## tetragonal (P42/nmc) ZrO₂ doped with 12.5 at.% Ce (cation basis), epitaxially strained to the (111) plane of the polar phase at 0% biaxial strain, in its own lowest-energy orientation, single Zr₂₈Ce₄O₆₄ SQS
DFT-r2SCAN results
remark: the same calculation in r2SCAN+rVV10 missed its lab check
ΔE vs. polar Pca21 film: 14.3 meV per formula unit

## Y-doped m-HfO₂ (P21/c), 6.25 cat% Y, with 1.56% compensating O vacancies, epitaxially strained to the (001) plane of the polar phase at -1% biaxial strain, in its own lowest-energy orientation, single Hf₃₀Y₂O₆₃ SQS
DFT-r2SCAN results
remark: not checked against measurements
ΔE vs. polar Pca21 film: -38.7 meV per formula unit

## Lu-doped m-ZrO₂ (P21/c), 6.25 cat% Lu, with 1.56% compensating O vacancies, epitaxially strained to the (001) plane of the polar phase at 0% biaxial strain, in its own lowest-energy orientation, single Zr₃₀Lu₂O₆₃ SQS
r2SCAN+rVV10 results
remark: not checked against measurements
ΔE vs. polar Pca21 film: -24.9 meV per formula unit

## m-phase ZrO₂ (P21/c) with a tin content of 6.25% of all cations, epitaxially strained to the (111) plane of the polar phase at 0% biaxial strain, in its own lowest-energy orientation, single Zr₃₀Sn₂O₆₄ SQS
DFT-r2SCAN results
remark: not checked against measurements; the monoclinic phase is strongly distorted
ΔE vs. polar Pca21 film: 12.6 meV per formula unit

## Sr-doped m-Hf₀.₅Zr₀.₅O₂ (P21/c), 3.12 cat% Sr, with 1.56% compensating O vacancies, epitaxially strained to the (001) plane of the polar phase at 0% biaxial strain, in its own lowest-energy orientation, single Zr₁₆Hf₁₅SrO₆₃ SQS
HSE06 on r2SCAN+rVV10 geometries results
remark: not checked against measurements
ΔE vs. polar Pca21 film: -42.2 meV per formula unit

## t-ZrO₂:In (P42/nmc) with 6.25% In on the cation sublattice and 1.56% charge-compensating V_O on the O sublattice, epitaxially strained to the (001) plane of the polar phase at -2% biaxial strain, in its own lowest-energy orientation, single Zr₃₀In₂O₆₃ SQS
r2SCAN+rVV10 results
remark: this method missed its lab check
ΔE vs. polar Pca21 film: 1.5 meV per formula unit

## Sn:Hf₀.₅Zr₀.₅O₂ in the antipolar Pbca phase, 6.25 cation% Sn, epitaxially strained to the (111) plane of the polar phase at 0% biaxial strain, in its own lowest-energy orientation, single Hf₁₅Zr₁₅Sn₂O₆₄ SQS
DFT-PBEsol results
remark: not checked against measurements
ΔE vs. polar Pca21 film: -11.7 meV per formula unit

## t-HfO₂:Sc (P42/nmc) with 12.5% Sc on the cation sublattice and 3.12% charge-compensating V_O on the O sublattice, epitaxially strained to the (111) plane of the polar phase at +2% biaxial strain, in its own lowest-energy orientation, single Hf₂₈Sc₄O₆₂ SQS
DFT-r2SCAN results
remark: the same calculation in r2SCAN+rVV10 missed its lab check; the tetragonal cell is distorted, and is tetragonal only on average
ΔE vs. polar Pca21 film: -5.2 meV per formula unit

## La-doped polar orthorhombic ZrO₂ (Pca2₁) with La on 6.25% of cation sites and charge-compensating vacancies on 1.56% of O sites, epitaxially strained to the (111) plane of the polar phase at -2% biaxial strain, in its own lowest-energy orientation, single Zr₃₀La₂O₆₃ SQS
DFT-r2SCAN results
remark: not checked against measurements
ΔE vs. polar Pca21 film: -0.7 meV per formula unit

## Sc-doped polar orthorhombic ZrO₂ (Pca2₁) with Sc on 12.5% of cation sites and charge-compensating vacancies on 3.12% of O sites, epitaxially strained to the (001) plane of the polar phase at +2% biaxial strain, in its own lowest-energy orientation, single Zr₂₈Sc₄O₆₂ SQS
DFT-PBEsol results
remark: not checked against measurements; the polar phase is strongly distorted
ΔE vs. polar Pca21 film: -12.9 meV per formula unit

## antipolar orthorhombic (Pbca) HfO2 with Al on 6.25% of the cation sites and Ta on 6.25% of the cation sites, clamped to the polar phase's (001) plane at -2% biaxial strain, in its own lowest orientation, one quasi-random Hf28Al2Ta2O64 cell
DFT-r2SCAN results
remark: not checked against measurements
ΔE vs. polar Pca21 film: -7.4 meV per formula unit

## monoclinic (P21/c) ZrO2, clamped to the polar phase's (011) plane at +2% biaxial strain, in its own lowest orientation
r2SCAN+rVV10 results
remark: not checked against measurements
ΔE vs. polar Pca21 film: 19.6 meV per formula unit

## antipolar orthorhombic (Pbca) Hf0.5Zr0.5O2 with Ba on 3.12% of the cation sites and compensating vacancies on 1.56% of the O sites, clamped to the polar phase's (111) plane at -2% biaxial strain, in its own lowest orientation, one quasi-random Zr16Hf15BaO63 cell
DFT-PBEsol results
remark: not checked against measurements
ΔE vs. polar Pca21 film: -25.8 meV per formula unit

## antipolar Pbca-Hf₀.₅Zr₀.₅O₂ with 6.25% of the host cations replaced by calcium and 3.12% of the oxygen sites left vacant to compensate, epitaxially strained to the (111) plane of the polar phase at -2% biaxial strain, in its own lowest-energy orientation, single Hf₁₅Zr₁₅Ca₂O₆₂ SQS
DFT-PBEsol results
remark: not checked against measurements
ΔE vs. polar Pca21 film: -20.3 meV per formula unit

## monoclinic (P21/c) HfO2 with Y on 6.25% of the cation sites and Nb on 6.25% of the cation sites, clamped to the polar phase's (001) plane at -2% biaxial strain, in its own lowest orientation, one quasi-random Hf28Y2Nb2O64 cell
DFT-r2SCAN results
remark: not checked against measurements
ΔE vs. polar Pca21 film: -43.9 meV per formula unit

## monoclinic P21/c HfO₂ with 3.12% anion-site N doping and 1.56% of O sites vacant for charge compensation, lattice-matched to the (111) plane of the polar phase at +2% biaxial strain, in its own lowest-energy orientation, Hf₃₂O₆₁N₂ supercell
DFT-PBEsol results
remark: not checked against measurements
ΔE vs. polar Pca21 film: -23.4 meV per formula unit

## t-phase ZrO₂ (space group P42/nmc) with 6.25 cation% La and 6.25 cation% Ta, epitaxially strained to the (001) plane of the polar phase at -2% biaxial strain, in its own lowest-energy orientation, single Zr₂₈La₂Ta₂O₆₄ SQS
DFT (LDA) results
remark: the same calculation in r2SCAN+rVV10 missed its lab check
ΔE vs. polar Pca21 film: -23.7 meV per formula unit

## Pca2₁ ZrO₂:N (3.12% anion-site substitution, 1.56% of O sites vacant for charge compensation), lattice-matched to the (001) plane of the polar phase at -2% biaxial strain, in its own lowest-energy orientation, Zr₃₂O₆₁N₂ supercell
DFT-PBEsol results
remark: not checked against measurements
ΔE vs. polar Pca21 film: -25.1 meV per formula unit

## Be-doped m-HfO₂ (P21/c), 3.12 cat% Be, with 1.56% compensating O vacancies, epitaxially strained to the (111) plane of the polar phase at +2% biaxial strain, in its own lowest-energy orientation, single Hf₃₁BeO₆₃ SQS
DFT (LDA) results
remark: not checked against measurements
ΔE vs. polar Pca21 film: -25.3 meV per formula unit

## Ce:HfO₂ in the antipolar Pbca phase, 12.5 cation% Ce, epitaxially strained to the (001) plane of the polar phase at +2% biaxial strain, in its own lowest-energy orientation, single Hf₂₈Ce₄O₆₄ SQS
DFT (LDA) results
remark: not checked against measurements
ΔE vs. polar Pca21 film: -16.3 meV per formula unit

## Ba-doped polar orthorhombic HfO₂ (Pca2₁) with Ba on 6.25% of cation sites and charge-compensating vacancies on 3.12% of O sites, epitaxially strained to the (111) plane of the polar phase at +2% biaxial strain, in its own lowest-energy orientation, single Hf₃₀Ba₂O₆₂ SQS
HSE06 on r2SCAN+rVV10 geometries results
remark: not checked against measurements
ΔE vs. polar Pca21 film: 0.0 meV per formula unit

## Gd-doped orthorhombic Pbcn HfO₂ with 6.25% of cation sites doped and charge-compensating O vacancies on 1.56% of O sites, epitaxially strained to the (001) plane of the polar phase at -2% biaxial strain, in its own lowest-energy orientation, single Hf₃₀Gd₂O₆₃ SQS
DFT-r2SCAN results
remark: not checked against measurements
ΔE vs. polar Pca21 film: 13.8 meV per formula unit

## antipolar orthorhombic (Pbca) Hf0.5Zr0.5O2 with Mg on 6.25% of the cation sites and compensating vacancies on 3.12% of the O sites, clamped to the polar phase's (001) plane at -2% biaxial strain, in its own lowest orientation, one quasi-random Hf15Zr15Mg2O62 cell
HSE06 on r2SCAN+rVV10 geometries results
remark: not checked against measurements
ΔE vs. polar Pca21 film: -41.8 meV per formula unit

## Lu-doped polar orthorhombic HfO₂ (Pca2₁) with Lu on 6.25% of cation sites and charge-compensating vacancies on 1.56% of O sites, epitaxially strained to the (111) plane of the polar phase at +2% biaxial strain, in its own lowest-energy orientation, single Hf₃₀Lu₂O₆₃ SQS
DFT-r2SCAN results
remark: not checked against measurements
ΔE vs. polar Pca21 film: 0.0 meV per formula unit

## Er-doped polar orthorhombic ZrO₂ (Pca2₁) with Er on 6.25% of cation sites and charge-compensating vacancies on 1.56% of O sites, epitaxially strained to the (111) plane of the polar phase at -2% biaxial strain, in its own lowest-energy orientation, single Zr₃₀Er₂O₆₃ SQS
DFT-r2SCAN results
remark: not checked against measurements
ΔE vs. polar Pca21 film: -0.7 meV per formula unit

## Lu-doped m-Hf₀.₅Zr₀.₅O₂ (P21/c), 6.25 cat% Lu, with 1.56% compensating O vacancies, epitaxially strained to the (111) plane of the polar phase at +2% biaxial strain, in its own lowest-energy orientation, single Hf₁₅Zr₁₅Lu₂O₆₃ SQS
r2SCAN+rVV10 results
remark: not checked against measurements
ΔE vs. polar Pca21 film: -6.0 meV per formula unit

## t-ZrO₂:Sr (P42/nmc) with 6.25% Sr on the cation sublattice and 3.12% charge-compensating V_O on the O sublattice, epitaxially strained to the (001) plane of the polar phase at -2% biaxial strain, in its own lowest-energy orientation, single Zr₃₀Sr₂O₆₂ SQS
r2SCAN+rVV10 results
remark: this method missed its lab check
ΔE vs. polar Pca21 film: -14.8 meV per formula unit

## antipolar orthorhombic (Pbca) ZrO2 with Be on 3.12% of the cation sites and compensating vacancies on 1.56% of the O sites, clamped to the polar phase's (111) plane at 0% biaxial strain, in its own lowest orientation, one quasi-random Zr31BeO63 cell
DFT-PBEsol results
remark: not checked against measurements
ΔE vs. polar Pca21 film: -7.9 meV per formula unit

## Sc-doped polar orthorhombic Hf₀.₅Zr₀.₅O₂ (Pca2₁) with Sc on 12.5% of cation sites and charge-compensating vacancies on 3.12% of O sites, epitaxially strained to the (001) plane of the polar phase at +2% biaxial strain, in its own lowest-energy orientation, single Hf₁₄Zr₁₄Sc₄O₆₂ SQS
HSE06 on r2SCAN+rVV10 geometries results
remark: not checked against measurements
ΔE vs. polar Pca21 film: -12.9 meV per formula unit

## Hf₀.₅Zr₀.₅O₂ (Pca2₁), epitaxially strained to the (101) plane of the polar phase at -1% biaxial strain, in its own lowest-energy orientation, single Hf₁₆Zr₁₆O₆₄ SQS
DFT-r2SCAN results
remark: not checked against measurements
ΔE vs. polar Pca21 film: 0.0 meV per formula unit

## monoclinic P21/c Hf₀.₅Zr₀.₅O₂ with 3.12% anion-site N doping and 1.56% of O sites vacant for charge compensation, epitaxially strained to the (111) plane of the polar phase at +2% biaxial strain, in its own lowest-energy orientation, single Hf₁₆Zr₁₆O₆₁N₂ SQS
DFT-r2SCAN results
remark: not checked against measurements
ΔE vs. polar Pca21 film: -21.9 meV per formula unit

## Ba-doped polar orthorhombic ZrO₂ (Pca2₁) with Ba on 6.25% of cation sites and charge-compensating vacancies on 3.12% of O sites, epitaxially strained to the (001) plane of the polar phase at +2% biaxial strain, in its own lowest-energy orientation, single Zr₃₀Ba₂O₆₂ SQS
r2SCAN+rVV10 results
remark: not checked against measurements
ΔE vs. polar Pca21 film: -18.1 meV per formula unit